{"formula": "a free-standing (011) film of 8 cation layers cut from polar orthorhombic (Pca21) HfO2", "case": "polar axis c, at -3% biaxial strain, bare", "xc": "one-shot HSE06 on r2SCAN+rVV10 orbitals and geometries", "remark": "not checked against measurements; includes the effect of the field from its faces' net charge; it may have no barrier to the lower form; only metastable", "slab excess energy over the equally strained bulk, divided by the combined area of both faces [J/m2]": 2.051, "energy with respect to strain-free monoclinic bulk (P21/c) [meV per cation]": 714.9}
{"formula": "a free-standing (100) film of 6 cation layers cut from non-polar orthorhombic (Pbcn) ZrO2", "case": "indexed on a 5.0 × 5.6 × 5.2 Å cell, at -1.5% biaxial strain, bare", "xc": "HSE06 on r2SCAN+rVV10 geometries", "remark": "not checked against measurements; the Pbcn crystal isn't quite a minimum; the film left that phase as it relaxed, and what it became depends on the search", "slab excess energy over the equally strained bulk, divided by the combined area of both faces [J/m2]": 1.266, "energy with respect to strain-free monoclinic bulk (P21/c) [meV per cation]": 506.7, "absolute value of the vacuum-level discontinuity across the film [eV]": 0.01}